First-principles data

* ZrAuAl [F-43m]: PBEsol conduction-band effective mass 0.30 m0
* HfNb₅S₁₂TaZr [P1, triclinic]: r²SCAN V/N 21.4 Å3/atom
* Ba₂BiO₆Os [R3̄, rhombohedral]: PBEsol (remark: not the ground state) formation enthalpy -1.91 eV per atom
* B₅N₄Sb [I4̄, tetragonal]: TASK hole effective mass (harmonic mean over directions) 0.799 m0
* CuAgCdSnSTe3 [P1]: PET-OMat-S (machine-learned potential) V/N 30.2 Å3/atom
* Br₂CaClPb₂Sb [P4/mmm, tetragonal]: OFR2 V/N 33.0 Å3/atom
* As₂B₄PSb [Pmm2, orthorhombic]: HSE06 (remark: doubtful: it includes the strain energy of another functional's geometry) formation enthalpy -0.05 eV per atom
* vanadium ditelluride [R3m, rhombohedral]: PBEsol+DMFT maximum long-time d-shell magnetic moment in the paramagnetic phase 0.766 μ_B, largest instantaneous d-electron local moment 2.012 μ_B, QP mass enhancement 1.778
* Cl₆RaSn [R3̄, rhombohedral]: PBEsol elastic constant C33 68.14 GPa, elastic constant C44 14.33 GPa, largest normal-mode wavenumber at the simulation cell's Brillouin-zone center 300.2 1/cm, νH 0.279, polycrystalline P-wave velocity 2.905 km s⁻¹, S-wave velocity of the polycrystalline material 1.609 km s⁻¹
* strontium metatantalate [P3̄1m, trigonal]: r²SCAN (remark: without LO-TO splitting) highest optical phonon frequency at Γ 768 1/cm
* CrMoW₂ [Fm3̄m, cubic]: r²SCAN density of states within about 0.2 eV of the Fermi energy 0.451 states/eV per atom, avg. Fermi velocity vF 4.121 10⁵ m/s, modulus of rigidity (Hill average) 142.8 GPa, VRH-averaged elastic modulus E 369.0 GPa, elastic constant C11 532.8 GPa, elastic constant C12 176.4 GPa
* AlAsGa₂N₂ [P3m1, trigonal]: MACE-MPA-0 (machine-learned potential) modulus of rigidity (Hill average) 44.58 GPa, VRH-averaged elastic modulus E 117.5 GPa, elastic constant C11 161.4 GPa, elastic constant C12 68.24 GPa, elastic constant C13 76.54 GPa, elastic constant C33 217.9 GPa
* Ca₂CdO₆S [R3̄, rhombohedral]: RPA@r2SCAN formation enthalpy -1.97 eV per atom
* Ag2CdZrS4 [I-42m]: PET-MAD-S 1.6+D3(BJ) (machine-learned potential) formation enthalpy -0.88 eV per atom
* YCd2 [P6/mmm]: PBEsol density of states within about 0.2 eV of the Fermi energy 0.695 states/eV per atom, avg. Fermi velocity vF 5.363 10⁵ m/s
* BeLiP [F4̄3m, cubic]: LDA lowest ω_opt(Γ) (< 0 if imaginary) 455.6 1/cm